Computed values

We ran MACE-MPA-0 (machine-learned potential) on the (1 0 0) face of ordered W0.25Mo0.75C (space group Imm2) (7.2 Å thick) and found that its surface energy per unit area is 3.42 J/m^2.

We ran LDA on carbon at the silicon position (C(Si)) in InPt5Si (space group P4/mmm) (1/4 substitution) (remark: doubtful) and found that its D(E) averaged from about 0.4 eV below to about 0.4 eV above EF is 0.402 states/eV per atom.

We ran PBEsol on the (0 0 1) face of Co2Fe2Mn (space group C2/m) (4.4 Å thick) and found that its magnetic moment is 2.16 μB per atom.

When a neutral vacancy on the aluminum sublattice (V(Al)) (site 5 of 6) in Al12NbTa2W (space group Pmmm) (vs. pure elements, 32 atoms/cell) is calculated with PBEsol, the formation energy E_f is 1.58 eV.

We ran r²SCAN+D3(BJ) on an ultrathin sheet of AlInS3 (space group Cm) (2-layer-thick film) (remark: doubtful) and found that its ionisation energy is 6.83 eV.

When the (0 0 1) face of NbO4Y (space group P2/c) (5.3 Å thick) is calculated with PBEsol, the conduction band minimum below the vacuum level is 3.15 eV.

We ran PBEsol on the (0 0 1) face of α-Fe (12.9 Å thick) and found that its average nearest-neighbour interatomic distance is 2.412 Å, its slab thickness d between the centres of the outermost atoms is 11.18 Å and its shortest interatomic distance d_min is 2.406 Å.

We ran r2SCAN on a neutral Ga vacancy in LaGa2 (space group Cmmm) (under -2.4% of biaxial strain in the (11-20) plane, 24-atom cell) and found that its D(E) averaged from about 0.4 eV below to about 0.4 eV above EF is 0.584 states/eV per atom.